- Na2CdGeO4 in I-4: DD-RSH-CAM calculated largest gap near E<sub>F</sub> 5.943 eV, calculated HOMO-LUMO gap 5.943 eV
- NbSe<sub>2</sub>I<sub>2</sub> in C2/m, nanosheet, 1 ML: DFT-LDA conduction band minimum below the vacuum level 4.27 eV
- CoAl (cobalt aluminide) in P3m1, (11-20) surface plane, t<sub>film</sub> = 4.0 Å: HSE06 hybrid DFT workfunction 4.24 eV
- Ge<sub>2</sub>Si<sub>5</sub>C in P3m1, neutral antisite Ge on the Si sublattice (GeSi) (site 2 of 5), pure-element reservoirs, 32-atom supercell: GGA-PBEsol E<sub>f</sub> 0.08 eV